{"formula": "Ir atom dissolved interstitially in amorphous Si3N4", "case": "charge state +3, EF at midgap, averaged over the lowest-energy site of each cell", "xc": "r²SCAN+rVV10 on r²SCAN geometries", "remark": "not checked against measurements; a learned potential made the glass; charge or spin leaves the guest in some cells; an electronic state is unsure; the guest binds to a flaw of the glass in some cells", "insertion energy relative to bulk Ir [eV]": 6.06, "formation energy with μ_Ir set to the energy of an isolated Ir atom [eV]": -1.52}
{"formula": "Al atom dissolved interstitially in amorphous HfO2", "case": "charge state +3, EF at midgap, averaged over the lowest-energy site of each cell", "xc": "DD-PBE0 on r²SCAN geometries", "remark": "not checked against measurements; a learned potential made the glass; the glass settled further in some cells", "formation energy with μ_Al set to the energy of an isolated Al atom [eV]": -7.12}
{"formula": "WSi2", "sg": "I4/mmm", "case": "Ag on W's site, rich limits set by the pure elements or spontaneous vacancies, ignoring other compounds", "xc": "r2SCAN", "remark": "not checked against measurements; may not be converged with the cell's size", "solution energy of Ag under W-rich conditions, relative to bulk Ag [eV]": 4.24, "solution energy of Ag under Si-rich conditions, relative to bulk Ag [eV]": 3.30}
{"formula": "ZrN", "sg": "No. 225", "case": "Sn dopant on a N site, Δμi ≤ 0 and vacancy E_f ≥ 0 as the only bounds on the rich limits, no limits from other compounds", "xc": "RPBE on r²SCAN geometries", "remark": "not checked against measurements", "solution energy of Sn under Zr-rich conditions, relative to bulk Sn [eV]": 6.64, "solution energy of Sn under N-rich conditions, relative to bulk Sn [eV]": 8.61}
{"formula": "Ti atom dissolved interstitially in amorphous Ta2N", "case": "relaxation started from the biggest holes in the network, averaged over sites", "xc": "PBEsol on r²SCAN geometries", "remark": "not checked against measurements; a learned potential made the glass; the glass settled further at some sites", "insertion energy relative to bulk Ti [eV]": -1.03}
{"formula": "AlIr", "sg": "No. 221", "case": "V_Ir–P complex, 8 Al and 6 Ir around P, counting Ir vacancy formation relative to pure Ir, P supplied by PH3 with loss of H2", "xc": "RPBE on rescaled r²SCAN geometries", "remark": "not checked against measurements; the real crystal is probably full of vacancies, unlike this ideal one", "dissolution energy neglecting zero-point vibrations [eV]": 3.27, "solution energy including r2SCAN zero-point energy [eV]": 3.08}
{"formula": "fluorosilicate glass (SiOF) with 7% F (modelled as Si36F8O68)", "case": "one NH3 molecule, at one cell's lowest site, centred 2.38 Å from the nearest atom of the undisturbed glass, closest contact N to Si 1.99 Å", "xc": "rev-vdW-DF2 on r²SCAN+rVV10 geometries", "remark": "not checked against measurements; the glass is a bond-switching model", "ΔE_sol (free gas → dissolved state, negative if exothermic) [eV]": -0.60}
{"formula": "organosilicate glass (SiCOH) with 25% of the bridging O atoms replaced by CH2 (Si32C16O48H32 supercell)", "case": "one triplet O2 molecule, at the minimum-energy site of one simulation cell, centre 2.69 Å from the closest atom of the guest-free glass, closest contact O···H = 2.76 Å", "xc": "rev-vdW-DF2 on r²SCAN+rVV10 geometries", "remark": "not checked against measurements; the glass is a bond-switching model; the search can miss sites where the gas takes an electron or reacts", "ΔE_sol (free gas → dissolved state, negative if exothermic) [eV]": -0.22}
{"formula": "WC", "sg": "No. 187", "case": "Mo dopant on a W site", "xc": "r2SCAN", "remark": "not checked against measurements", "E_sol(Mo), μ_Mo = E_bulk(Mo), μ_W = E_bulk(W) [eV]": 0.04}
{"formula": "an extra Co atom in amorphous InGaZnO4", "case": "charge +3, Fermi level at mid-gap, mean over cells' lowest sites", "xc": "r2SCAN", "remark": "not checked against measurements; a learned potential made the glass", "insertion energy relative to bulk Co [eV]": -1.53, "formation energy with μ_Co set to the energy of an isolated Co atom [eV]": -6.16}
{"formula": "hydrogenated amorphous carbon (a-C:H) with 36% H (modelled as C96H54)", "case": "one Xe atom, at one cell's lowest site, centred 2.33 Å from the nearest atom of the undisturbed glass, closest contact Xe to H 2.45 Å", "xc": "rev-vdW-DF2 on r²SCAN+rVV10 geometries", "remark": "not checked against measurements; the glass is a bond-switching model", "ΔE_sol (free gas → dissolved state, negative if exothermic) [eV]": 1.25}
{"formula": "V2N", "sg": "No. 162", "case": "Co dopant on a vanadium site", "xc": "RPBE on r²SCAN geometries", "remark": "not checked against measurements", "E_sol(Co), μ_Co = E_bulk(Co), μ_V = E_bulk(V) [eV]": 1.90}
{"formula": "Nb", "sg": "No. 229", "case": "interstitial C atom, most favorable C site, 6-fold coordinated by Nb, μ_C = μ(diamond)", "xc": "PBEsol on rescaled r²SCAN geometries", "remark": "the same calculation in r2SCAN missed its lab check on heats of solution", "dissolution energy neglecting zero-point vibrations [eV]": -0.83}
{"formula": "Rh", "sg": "Fm-3m", "case": "F trapped at a vacancy, F next to 9 Rh, including the vacancy's formation, F taken from HF with release of H2", "xc": "PBEsol on rescaled r²SCAN geometries", "remark": "not checked against measurements", "dissolution energy neglecting zero-point vibrations [eV]": 4.36, "solution energy including r2SCAN zero-point energy [eV]": 4.27}
{"formula": "Ru atom dissolved interstitially in amorphous Mo2C", "case": "relaxation started from the biggest holes in the network, averaged over sites", "xc": "PBEsol on r²SCAN geometries", "remark": "not checked against measurements; a learned potential made the glass", "insertion energy relative to bulk Ru [eV]": 0.81}
{"formula": "TiSi2", "sg": "No. 70", "case": "Co dopant on a Ti site", "xc": "PBEsol on r²SCAN geometries", "remark": "not checked against measurements", "E_sol(Co), μ_Co = E_bulk(Co), μ_Ti = E_bulk(Ti) [eV]": 1.71}